A Zn atom (with a share of the trapped electrons; neighbours O at 1.92, 1.97 and 2.01 Å; nearest metal In at 2.70 Å; 4.62 Å from the defect) at interstitial H (charge -1; as a hydroxyl; nearest metals In at 2.5 Å, In at 2.7 Å, Ga at 2.9 Å, In at 3.0 Å and Ga at 3.0 Å) in amorphous InGaZnO4 of low density (5.53 g/cm³) was studied in DFT (r2SCAN) (remark: a learned potential made the glass; it may ionize in a larger cell; metals trap two of the electrons, and in HSE06 such forms are almost never as stable as charge +1), where its change in atomic-sphere s occupancy Δns (same atom, with the defect minus without) equals 0.04.